{"compound": "a-HfO2 with a surface OH coverage of 6.7 per nm²", "system": "reaction O-H* + HfCl4 → O-HfCl3* + HCl at a full inhibitor layer of 1,2-ethanedithiol (bound by ethanedithiol + OH* → C2H5S2* + H2O; 3.3 per nm²), less one molecule per cell,, cell footprint 1.19 nm²", "method": "optB88-vdW//r2SCAN+rVV10", "remark": "not checked against measurements; one patch of a glass that a learned potential made", "reaction energy between isolated reactants and isolated products [eV]": -0.65}
{"compound": "clean TiN(100) surface", "system": "reaction MoCl5 → MoCl4* + Cl* at a full inhibitor layer of octylphosphonic acid (bound by OctPO3H2 → PC8H18O3* + ½ H2; 5.0 per nm²), less one molecule per cell,, cell footprint 1.78 nm²", "method": "optB88-vdW//r2SCAN+rVV10", "remark": "not checked against measurements; a product has no bond to the surface, and might desorb", "reaction energy with the products still adsorbed, referenced to the separated reactants [eV]": -1.87}
{"compound": "dried amorphous SiO2, with strained, exposed Si and 1.4 free OH per nm²", "system": "reaction O-H* + Hf(MeCp)2Me(OMe) → O-Hf(MeCp)2(OMe)* + CH4 (Hf(MeCp)2Me(OMe) = methoxo(methyl)bis(methylcyclopentadienyl)hafnium), 1.45 nm² cell", "method": "ωB97M-V//r2SCAN+rVV10", "remark": "not checked against measurements; one patch of a glass that a learned potential made; the slab has a lower form", "reaction energy with the products still adsorbed, referenced to the separated reactants [eV]": -2.72, "reaction energy between isolated reactants and isolated products [eV]": -2.56, "annealed-surface reaction energy, separated reactants to separated products [eV]": -2.76, "E_des of the gaseous product [eV]": 0.16}
{"compound": "clean W(110)", "system": "reaction SiH3(NSi2H6) → SiH2(NSi2H6)* + H* at a full inhibitor layer of aniline (bound by aniline → C6H6N* + ½ H2; 2.7 per nm²), cell footprint 1.48 nm²", "method": "optB88-vdW//r2SCAN+rVV10", "remark": "not checked against measurements; the inhibitors move aside, over an unknown barrier", "reaction energy with the products still adsorbed, referenced to the separated reactants [eV]": -2.04}